Simulation summary

* rhombohedral Sr8Au2Se7 (#166): r2SCAN+rVV10 net magnetic moment μ 0.0 μB/atom
* monoclinic ZnZr6N3 (#11): r2SCAN net magnetic moment μ 0.0 μB/atom
* monoclinic La2YB3O9 (#15): r2SCAN net magnetic moment μ 0.0 μB/atom
* cubic ZrPt3: r2SCAN net magnetic moment μ 0.0 μB/atom
* Cs3Ni3In5 (R-3m): r2SCAN+rVV10 net magnetic moment μ 0.0 μB/atom
* orthorhombic CuV2O6 (#65): HSE06 (remark: the magnetic order is undecided) net magnetic moment μ 0.0 μB/atom
* hexagonal Pt3Tl2Ga (#191): r2SCAN net magnetic moment μ 0.0 μB/atom
* trigonal Zr30In4BCBi18 (#157): r2SCAN net magnetic moment μ 0.0 μB/atom
* rhombohedral GeTe (#166): r2SCAN+rVV10 net magnetic moment μ 0.0 μB/atom
* D03 Mn3Si: r2SCAN net magnetic moment μ 0.2 μB/atom
* monoclinic KSc3S5 (#11): r2SCAN+rVV10 net magnetic moment μ 0.0 μB/atom
* orthorhombic Tm3Pd3Ga8 (#71): r2SCAN (remark: 4f moments left out) net magnetic moment μ 0.0 μB/atom
* Lu2Co(SO4)2(TeO3)2 (P-1): r2SCAN+U (remark: the magnetic order is undecided) net magnetic moment μ 0.1 μB/atom
* triclinic EuBi11O11(SO3)6F (#1): HSEsol (remark: the magnetic order is undecided) net magnetic moment μ 0.1 μB/atom
* rhombohedral MnFe3Co4 (#166): r2SCAN net magnetic moment μ 2.4 μB/atom
* monoclinic Sr18BiV11O48 (#8): r2SCAN net magnetic moment μ 0.0 μB/atom
* NaScZr2B5 (P-3m1): r2SCAN net magnetic moment μ 0.0 μB/atom
* La4Si2PO8Cl (P21/m): r2SCAN net magnetic moment μ 0.0 μB/atom
* tetragonal NiTi4O10 (#88): r2SCAN net magnetic moment μ 0.0 μB/atom
* orthorhombic Pd5Tl (#25): r2SCAN net magnetic moment μ 0.0 μB/atom
* tetragonal Cd4BeS5 (#82): r2SCANh net magnetic moment μ 0.0 μB/atom
* Hf6Zn6N (Fd-3m): r2SCAN (remark: the magnetic order is undecided) net magnetic moment μ 0.1 μB/atom
* rhombohedral Sr3(AsO4)2 (#166): r2SCAN+rVV10 net magnetic moment μ 0.0 μB/atom
* monoclinic UZr3C4 (#13): r2SCAN net magnetic moment μ 0.0 μB/atom